First-principles data

| Crystal | Space group | Theory | Remark | Mixing enthalpy with respect to R3̄c In₂O₃ and R3̄c Ga₂O₃ [meV/atom] |
|---|---|---|---|---|
| InGaO₃ | R3c | BLYP | doubtful: it includes the strain energy of another functional's geometry | 27.62 |